First-principles data

Within DD-PBE0 on HSE06 geometries, the (F_O + Sc_Hf) complex in ordered Hf0.5Zr0.5O2 [No. 7] (polar orthorhombic phase, Hf and Zr in alternate (001) planes, charge -1, spin 1/2, on the O site with 2 Hf and 1 Zr at a mean 2.11 Å, about C1 symmetry, nucleus: F with 1 Sc at 2.13 Å, 1 Hf at 2.24 Å and 1 Zr at 2.34 Å, part of the defect, 2.34 Å from the atom with the most spin) is found to have an isotropic ¹⁹F hyperfine coupling a of 32.8 MHz, an axial ¹⁹F hyperfine coupling b (A∥ = a + 2b) of 4.85 MHz and a net spin on the atom (in its Voronoi cell) of 0.011 electrons.
Within PBEsol on HSE06 geometries, the (F_N + Mn_Ga) complex in gallium nitride (GaN) (charge +2, spin 2, about Cs symmetry, nucleus: F with 3 Ga at 2.17 to 2.22 Å and 1 Mn at 2.29 Å, part of the defect, 2.29 Å from the atom with the most spin) (remark: in a test radical the isotropic part was over 25% off the all-electron value) is found to have an isotropic ¹⁹F hyperfine coupling a of 87.1 MHz and an axial ¹⁹F hyperfine coupling b (A∥ = a + 2b) of 14.2 MHz.
Cl on C's site next to interstitial F in 4H-SiC [P63mc] (4H polytype, charge +1, spin 1/2, on the hexagonal site of C, about C1 symmetry, nucleus: F with 1 Si at 1.75 Å, part of the defect, 2.81 Å from the atom with the most spin) was studied in PBEsol on HSE06 geometries (remark: in a test radical the isotropic part was over 25% off the all-electron value), where its isotropic ¹⁹F hyperfine coupling a equals -1.74 MHz and its axial ¹⁹F hyperfine coupling b (A∥ = a + 2b) equals 1.87 MHz.
The (Al_Ti + F_O) complex in antiferrodistortive STO (charge +1, spin 1/2, on the O site with 4 Sr and 2 Ti at a mean 2.49 Å, about C1 symmetry, nucleus: F with 1 Al at 2.00 Å, 1 Ti at 2.20 Å and 2 Sr at 2.64 to 2.72 Å, part of the defect, 2.64 Å from the atom with the most spin) was studied in HSE06 (remark: some of the distortion may be the host's own; in a test radical the isotropic part was over 25% off the all-electron value), where its isotropic ¹⁹F hyperfine coupling a equals -16.8 MHz and its axial ¹⁹F hyperfine coupling b (A∥ = a + 2b) equals 1.00 MHz.
The (F_O + Sn_Hf) complex in m-hafnia (charge 0, spin 1/2, on the O site with 3 Hf at a mean 2.08 Å, about C1 symmetry, nucleus: F with 2 Hf at 2.08 to 2.21 Å and 1 Sn at 2.34 Å, part of the defect, 2.34 Å from the atom with the most spin) was studied in PBEsol on HSE06 geometries (remark: this charge is never the stable one; in a test radical the isotropic part was over 25% off the all-electron value), where its isotropic ¹⁹F hyperfine coupling a equals 453 MHz and its axial ¹⁹F hyperfine coupling b (A∥ = a + 2b) equals 52.4 MHz.
F on O's site next to a vacancy of O in ZrSiO4 [I41/amd] (charge -2, spin 1/2, about Cs symmetry, nucleus: F with 2 Zr at 2.08 to 2.26 Å, part of the defect, 4.32 Å from the atom with the most spin) was studied in DD-PBE0 on HSE06 geometries, where its isotropic ¹⁹F hyperfine coupling a equals -38.2 MHz, its axial ¹⁹F hyperfine coupling b (A∥ = a + 2b) equals -3.87 MHz and its net spin on the atom (in its Voronoi cell) equals -0.003 electrons.